With PET-OMat-S (machine-learned potential), we obtain for ZnAl2S4 [P-42m] a formation energy of -1.01 eV atom⁻¹. Calculations on BaIn2La [P4/mmm] with PET-OMAD-S (machine-learned potential) yield a formation energy of -0.46 eV atom⁻¹. Calculations on Cd2CuInSe4 [Cm] with DFT (PBEsol) yield a formation energy of -0.46 eV atom⁻¹. With vdW-DF, we obtain for Ti6PdIn [Pm-3] (remark: doubtful: it includes the strain energy of another functional's geometry) a formation energy of -0.17 eV atom⁻¹. With DFT (PBEsol), we obtain for Ga3NO3 [R-3m] a formation energy of -1.51 eV atom⁻¹. With TPSS, we obtain for CsO4TaTl2 [Cm] (remark: doubtful: it includes the strain energy of another functional's geometry) a formation energy of -1.81 eV atom⁻¹. With DFT (r2SCAN), we obtain for O4SnZr [C2/c] a formation energy of -2.74 eV atom⁻¹. Calculations on Sr4Au4In3Ag [P1] with DFT (PBEsol) yield a formation energy of -0.59 eV atom⁻¹.